Computed values

K$_{2}$Ga$_{2}$Sn (space group I4/mmm, tetragonal)
functional: r²SCAN
mean Bader charge on potassium atoms: 0.71 e
mean Bader charge on gallium atoms: -0.27 e
mean Bader charge on tin atoms: -0.87 e

Ba3Mn2MoO9 (space group P-3m1)
functional: HSE
magnitude of the largest Mn magnetic moment within atomic spheres: 3.56 μ_B

Nb$_{6}$VRh (space group Pm-3, cubic)
functional: r²SCAN
plasma energy: 3.94 eV
Fermi velocity v$_{F}$ (rms): 3.15 ×10⁵ m/s
ρ$_{0λ}$ product: 10.8 ×10⁻¹⁶ Ω m²
transport spin polarization: 16 %

triple perovskite Ba$_{3}$CoTa$_{2}$O$_{9}$
functional: HSE
magnitude of the largest Co magnetic moment within atomic spheres: 2.67 μ_B

Ag3SnP7 (space group P21/m)
functional: r²SCAN
mean Bader charge on silver atoms: 0.13 e
mean Bader charge on tin atoms: 0.79 e
mean Bader charge on phosphorus atoms: -0.17 e

TiV$_{5}$Cr$_{6}$ (space group Immm, orthorhombic)
functional: r²SCAN
⟨V$_{Bader}$⟩(Ti): 10.6 Å3
⟨V$_{Bader}$⟩(V): 12.0 Å3
⟨V$_{Bader}$⟩(Cr): 14.7 Å3

Mg2Pt4ZnSi3 (space group P-4m2)
functional: r²SCAN
plasma energy: 4.35 eV
Fermi velocity v$_{F}$ (rms): 5.86 ×10⁵ m/s
ρ$_{0λ}$ product: 16.1 ×10⁻¹⁶ Ω m²
ħω_p,min: 3.79 eV
ħω_p (max): 4.60 eV
ρ × λ (best axis): 14.6 ×10⁻¹⁶ Ω m²

NbRh$_{4}$Zn$_{3}$ (space group P4/mmm, tetragonal)
functional: r²SCAN
ρ × λ (worst axis): 23.6 ×10⁻¹⁶ Ω m²

In$_{3}$Sb$_{5}$O$_{12}$ (space group I-43m, cubic)
functional: r²SCAN
bulk modulus B$_{0}$: 80 GPa

FeRh$_{6}$Ir (space group Fm-3m, cubic)
functional: r²SCAN+SOC
magnetocrystalline anisotropy energy per unit volume: -0.90 MJ/m³
magnetocrystalline anisotropy (MCA): -0.61 meV per magnetic atom

La12Ni6Au (space group Im-3)
functional: r²SCAN
shear modulus of elasticity: 12.3 GPa
modulus of elasticity: 33.6 GPa
ν: 0.37
density ρ: 7.15 g cm⁻³
incompressibility K: 42.0 GPa
A^U: 0.16

LaGdO$_{2}$Cl$_{2}$ (space group P4mm, tetragonal)
functional: r²SCAN
spacing between the uppermost valence band and the next one of like spin: 0.00 eV

Au$_{2}$Zn$_{3}$Sn$_{2}$ (space group P6$_{3}$/mmc, hexagonal)
functional: r²SCAN
reflectivity (450 nm): 71 %
reflectivity (550 nm): 72 %
reflectivity (633 nm): 70 %
reflectivity (650 nm): 69 %

Ca$_{2}$Mg$_{3}$H$_{10}$ (space group C2/m, monoclinic)
functional: r²SCAN
V/N: 10 Å³ per atom

Ba$_{3}$Th$_{2}$ZrAs$_{6}$ (space group C2/m, monoclinic)
functional: r²SCAN+rVV10
formation enthalpy: -1.5 eV atom⁻¹

orthorhombic PdSi
functional: r²SCAN
ε″ (interband, 0.5 eV): 35
ε″ (interband, 0.75 eV): 19
ε″ (interband, 1 eV): 16
ε″ (interband, 1.25 eV): 12
ε″ (interband, 1.5 eV): 12
ε″ (interband, 2 eV): 18

La$_{4}$Ni$_{2}$Al$_{5}$ (space group P2/m, monoclinic)
functional: r²SCAN
real permittivity ε′ at 633 nm: -4.9
imaginary part of the dielectric function at 633 nm: 18

HfMoFe4 (space group F-43m)
functional: r²SCAN
real permittivity ε′ at 633 nm: -2.1
imaginary part of the dielectric function at 633 nm: 30

C$_{7}$H$_{5}$ON (space group P-1, triclinic)
functional: r²SCAN+rVV10
occupation n_2p per C atom: 2.7
mean energy of the filled carbon 2p states measured from the valence band edge: -4.81 eV
occupation n_1s per H atom: 0.6
mean energy of the filled hydrogen 1s states measured from the valence band edge: -6.06 eV
occupation n_2p per O atom: 4.7
mean energy of the filled oxygen 2p states measured from the valence band edge: -4.59 eV

Ca2Rh4IrB4 (space group Fmmm), 193Ir Mössbauer spectrum
functional: r²SCAN
δ$_{IS}$ (Ir, rel. to Ir metal): 0.65 mm/s

K$_{2}$Y$_{2}$TeS$_{6}$ (space group C2/m, monoclinic)
functional: r²SCAN+rVV10
calculated E$_{gap}$: 2.6 eV

TaRu$_{6}$In$_{5}$ (space group Cmmm, orthorhombic)
functional: r²SCAN
shear modulus of elasticity: 94.3 GPa
modulus of elasticity: 244 GPa
ν: 0.29
density ρ: 11.6 g cm⁻³
incompressibility K: 196 GPa
A^U: 0.15

TlAgMg$_{2}$F$_{6}$ (space group Fm-3m, cubic)
functional: r²SCAN
occupation n_2p per F atom: 5.8
mean energy of the filled fluorine 2p states measured from the valence band edge: -3.74 eV

MgZnAl$_{3}$ (space group P2$_{1}$/m, monoclinic)
functional: r²SCAN
remark: metallic, and in good metals electrons carry most of the heat
ratio of bulk modulus to shear modulus: 3.52
longitudinal wave velocity: 5.35 km s⁻¹
transverse sound velocity: 2.43 km s⁻¹
average speed of sound: 2.74 km s⁻¹
Debye temperature θ$_{D}$: 314 K
glass limit of κ$_{lat}$: 0.84 W/(m·K)

CaCu8Zn3 (space group P3m1)
functional: r²SCAN
CIE L*: 86
CIE a*: 3
CIELAB yellow-blue coordinate b*: 5
C*$_{ab}$: 6

CsLiBeH4 (space group P21/m)
functional: r²SCAN
E_above_hull: 3 meV atom⁻¹
atomisation energy per atom: 2.57 eV atom⁻¹
density ρ: 2.36 g cm⁻³

Y$_{4}$PdAl$_{12}$ (space group Im-3m, cubic)
functional: r²SCAN
Y 4d contribution to N(E$_{F}$) in states per eV per Y atom: 0.39
Pd 4d contribution to N(E$_{F}$) in states per eV per Pd atom: 0.078
Al 3p contribution to N(E$_{F}$) in states per eV per Al atom: 0.15

K$_{5}$LaO$_{4}$ (space group Immm, orthorhombic)
functional: r²SCAN shifted to the HSE06 gap
threshold energy for direct absorption of 1 per micrometer: 3.17 eV
calculated energy difference ΔE (absorption onset minus band gap): 0.29 eV
threshold energy for direct absorption of 10 per micrometer: 3.69 eV
589 nm absorption coefficient due to k-conserving transitions: 0.00 per μm
limiting efficiency of a 0.5-micrometre-thick solar cell based on the direct absorption spectrum: 2.8 %

Ti$_{6}$WFe$_{5}$ (space group Immm, orthorhombic)
functional: r²SCAN
mean Bader charge on titanium atoms: 1.19 e
mean Bader charge on tungsten atoms: -1.43 e
mean Bader charge on iron atoms: -1.14 e

Hf$_{6}$CrSi$_{2}$ (space group P-62m, hexagonal)
functional: r²SCAN
occupation n_5d per Hf atom: 3.0
E$_{F}$-referenced center of mass of the occupied Hf 5d partial DOS: -1.84 eV
occupation n_3d per Cr atom: 5.1
E$_{F}$-referenced center of mass of the occupied Cr 3d partial DOS: -1.96 eV
occupation n_3p per Si atom: 3.1
E$_{F}$-referenced center of mass of the occupied Si 3p partial DOS: -2.85 eV

Hf3Ir7Si4 (space group C2/m)
functional: r²SCAN
formation enthalpy: -1.0 eV atom⁻¹

CeYTe$_{6}$ (space group Amm2, orthorhombic)
functional: r²SCAN+rVV10
net magnetization: 0.038 T
degree of spin polarisation at the Fermi energy: 42 %